compound, symmetry, case, functional, remark, result
amorphous In-Ga mixed oxide with a molar In-to-Ga ratio of 2:1, -, O atom (of those within 4 Å) whose 1s level changes most at interstitial H (charge -1), HSE06 ΔSCF on r2SCAN geometries, not checked against measurements; a learned potential made the glass; some sites aren't minima in HSE06; some sites include a lasting rearrangement of the glass; most sites probably have a lower form, 1σ of the O 1s CLS (N = 32 sites) 0.39 eV
a-In-Al-Zn-O (In:Al:Zn = 3:1:2) containing an H_i defect, -, independent structural model 5 with 154 atoms, DD-PBE0 + transition-state theory with r2SCAN prefactors, "a learned potential made the glass; the activation energy is too high, to judge by measurements on In-Ga-Zn oxides", "log₁₀ D_q (cm² s⁻¹), q = +1, at 100 °C -17.5; log₁₀ D_q (cm² s⁻¹), q = +1, at 200 °C -14.2; log₁₀ D_q (cm² s⁻¹), q = +1, at 300 °C -12.1; log₁₀ D_q (cm² s⁻¹), q = +1, at 400 °C -10.5"
titanium silicon carbide, No. 194, diffusion of interstitial Ga, r2SCAN, -, gallium Bader net charge in the minimum-energy state -0.77 e; magnetic moment of the gallium atom in the minimum-energy configuration 0 μ_B; ΔV_rel (ground state) 12.0 Å³; shortest Ga–Ti interatomic distance in the most stable configuration 2.71 angstrom; shortest Ga–Si interatomic distance in the most stable configuration 2.94 angstrom
OsSi, Pm-3m, "free-standing 0.42 nm thick (111) film, 5 atomic layers, both faces Si-terminated, 300 K, current along [1-21]", r2SCAN, not checked against measurements, conductance per unit width in the ballistic limit (Fermi energy shifted by -0.2 eV) 3.27 G₀/nm; conductance per unit width in the ballistic limit (Fermi energy shifted by -0.1 eV) 3.68 G₀/nm; conductance per unit width in the ballistic limit (Fermi energy shifted by +0.1 eV) 4.07 G₀/nm; conductance per unit width in the ballistic limit (Fermi energy shifted by +0.2 eV) 3.54 G₀/nm